Compound	Space group	Case	Functional	Cell volume per atom [Å³ per atom]
Ba2TiSnO6	Fm-3m	at 3 GPa	CAM-B3LYP	13.2